DFT results

With r2SCAN, we obtain for a neutral Zr-on-Zn antisite in ZrMoZn4 (F-43m) (24-atom cell) a mean outward shift of the defect site's first shell of neighbours of 0.105 Å and a largest shift of a host atom of 0.126 Å.
With r2SCAN, we obtain for neutral Nb(V) in V2NbTa2C5 (R-3m) (cell size N_atoms = 40) a mean outward shift of the defect site's first shell of neighbours of 0.049 Å and a largest shift of a host atom of 0.081 Å.
Calculations on neutral V(Ga) in Mg2In3GaO8 (R-3m) (cell size N_atoms = 56) with r2SCAN yield a mean outward shift of the defect site's first shell of neighbours of 0.346 Å and a largest shift of a host atom of 0.346 Å.
With r2SCAN, we obtain for neutral V(Cr) (site 2 of 2) in MoCrC2 (P-3m1) (cell size N_atoms = 32) a mean outward shift of the defect site's first shell of neighbours of 0.128 Å and a largest shift of a host atom of 0.130 Å.
With r2SCAN, we obtain for neutral V(Y) in Y2ZrZn3 (P-3m1) (cell size N_atoms = 36) (remark: doubtful: the result may have an error that comes from the set-up or the analysis) a mean outward shift of the defect site's first shell of neighbours of -0.259 Å.
Calculations on neutral Sn(In) (6-fold site) in SnGeIn4Se8 (R3m) (cell size N_atoms = 28) with r2SCAN yield a mean outward shift of the defect site's first shell of neighbours of 0.082 Å and a largest shift of a host atom of 0.324 Å.
Calculations on neutral V(Mg) (site 1 of 2) in Mg2Cd4SeTe5 (Pmm2) (cell size N_atoms = 24) with r2SCAN yield a mean outward shift of the defect site's first shell of neighbours of -0.094 Å and a largest shift of a host atom of 0.101 Å.
Calculations on neutral Co(Al) (8-fold site) in Co2PtNi2Al3 (Cmmm) (cell size N_atoms = 32) with PBEsol yield a mean outward shift of the defect site's first shell of neighbours of -0.011 Å and a largest shift of a host atom of 0.028 Å.
With r2SCAN, we obtain for neutral V(Al) (site 4 of 5) in La2AgAl7 (P4mm) (cell size N_atoms = 40) a mean outward shift of the defect site's first shell of neighbours of -0.240 Å and a largest shift of a host atom of 0.291 Å.
Calculations on neutral V(S) (3-fold site) in AuSbS2 (P-1) (cell size N_atoms = 32) with PBEsol yield a mean outward shift of the defect site's first shell of neighbours of -0.124 Å and a largest shift of a host atom of 1.216 Å.
With r2SCAN, we obtain for neutral In(Co) in Sc3CoIn2 (P4/mmm) (cell size N_atoms = 24) a mean outward shift of the defect site's first shell of neighbours of 0.134 Å and a largest shift of a host atom of 0.134 Å.
Calculations on neutral V(Co) in Fe5CoPt2 (I4/mmm) (cell size N_atoms = 32) with PBEsol yield a mean outward shift of the defect site's first shell of neighbours of -0.011 Å and a largest shift of a host atom of 0.026 Å.
Calculations on a neutral Ni vacancy (site 2 of 4) in Ti2Ni9Sb (P4/mmm) (48-atom cell) with r2SCAN yield a mean outward shift of the defect site's first shell of neighbours of -0.021 Å and a largest shift of a host atom of 0.088 Å.
With r2SCAN, we obtain for neutral V(Ga) (site 3 of 3) in HfRh4Ga3 (P4/mmm) (cell size N_atoms = 32) a mean outward shift of the defect site's first shell of neighbours of 0.044 Å and a largest shift of a host atom of 0.099 Å.
With r2SCAN, we obtain for neutral V(K) (12-fold site) in KIO3 (R3) (cell size N_atoms = 40) a mean outward shift of the defect site's first shell of neighbours of 0.220 Å and a largest shift of a host atom of 0.424 Å.
With r2SCAN, we obtain for neutral Al(Sb) in In3AlP3Sb (Pm) (cell size N_atoms = 32) a mean outward shift of the defect site's first shell of neighbours of -0.102 Å and a largest shift of a host atom of 0.426 Å.
With r2SCAN, we obtain for a neutral Hf vacancy in HfGaS (P4/nmm) (24-atom cell) a mean outward shift of the defect site's first shell of neighbours of 0.049 Å and a largest shift of a host atom of 0.161 Å.
Calculations on neutral Sn(Zn) (site 1 of 3) in Ba2Zn4AlSn3 (P-4m2) (cell size N_atoms = 30) with r2SCAN yield a mean outward shift of the defect site's first shell of neighbours of 0.135 Å and a largest shift of a host atom of 0.141 Å.
With r2SCAN, we obtain for neutral V(Rb) (next to 4 Au and 2 I) in Rb3AuI2 (I4/mmm) (cell size N_atoms = 30) a mean outward shift of the defect site's first shell of neighbours of 0.612 Å and a largest shift of a host atom of 1.257 Å.
Calculations on neutral V(Ag) (16-fold site) in CaAg5 (F-43m) (cell size N_atoms = 24) with r2SCAN yield a mean outward shift of the defect site's first shell of neighbours of 0.009 Å and a largest shift of a host atom of 0.051 Å.
Calculations on neutral V(Se) in Pb7S5Se2 (I4/mmm) (cell size N_atoms = 28) with PBEsol yield a mean outward shift of the defect site's first shell of neighbours of -0.018 Å and a largest shift of a host atom of 0.513 Å.
Calculations on neutral V(Li) in Li2TeCl6 (P-31m) (cell size N_atoms = 27) with r2SCAN+D3(BJ) yield a mean outward shift of the defect site's first shell of neighbours of 0.054 Å and a largest shift of a host atom of 0.082 Å.
With r2SCAN, we obtain for a neutral Au-on-Ag antisite in Au5AgSb (P4/mmm) (28-atom cell) a mean outward shift of the defect site's first shell of neighbours of 0.009 Å and a largest shift of a host atom of 0.023 Å.
Calculations on neutral Hg(Se) (site 5 of 7) in Cd5Hg2Se7 (P1) (cell size N_atoms = 28) with r2SCAN yield a mean outward shift of the defect site's first shell of neighbours of 0.090 Å and a largest shift of a host atom of 0.813 Å.
With r2SCAN, we obtain for neutral V(C) in Ti2TaC2N (P-3m1) (cell size N_atoms = 24) a mean outward shift of the defect site's first shell of neighbours of 0.057 Å and a largest shift of a host atom of 0.074 Å.
With r2SCAN, we obtain for neutral Nb(Hf) (site 2 of 3) in Hf3Ta2NbN6 (P3m1) (cell size N_atoms = 48) a mean outward shift of the defect site's first shell of neighbours of -0.005 Å and a largest shift of a host atom of 0.013 Å.
With r2SCAN+D3(BJ), we obtain for neutral Se(S) (next to 3 Ti) in TiSnSSe3 (P3m1) (cell size N_atoms = 36) a mean outward shift of the defect site's first shell of neighbours of 0.059 Å and a largest shift of a host atom of 0.063 Å.
Calculations on neutral V(Ag) (site 3 of 3) in Ba6Ag5Ga (C2/m) (cell size N_atoms = 24) with r2SCAN yield a mean outward shift of the defect site's first shell of neighbours of 0.016 Å and a largest shift of a host atom of 0.053 Å.
Calculations on neutral Ge(C) (next to 4 Ge) in SnGe5C2 (P1) (cell size N_atoms = 32) with r2SCAN yield a mean outward shift of the defect site's first shell of neighbours of 0.299 Å and a largest shift of a host atom of 0.335 Å.
With r2SCAN, we obtain for neutral V(Sr) (site 2 of 2) in NaSr2LaS4 (P2/m) (cell size N_atoms = 32) a mean outward shift of the defect site's first shell of neighbours of 0.125 Å and a largest shift of a host atom of 0.198 Å.
With rVV10, we obtain for neutral V(Pt) (next to 3 S and 3 Se) in SnPt3S4Se4 (Cm) (cell size N_atoms = 36) (remark: doubtful: the cell, or its vacuum, may be too small for this result) a mean outward shift of the defect site's first shell of neighbours of 0.018 Å and a largest shift of a host atom of 0.658 Å.
With r2SCAN, we obtain for a neutral As vacancy (site 1 of 7) in Ga4Al4As7Sb (Cm) (32-atom cell) a mean outward shift of the defect site's first shell of neighbours of -0.177 Å and a largest shift of a host atom of 0.585 Å.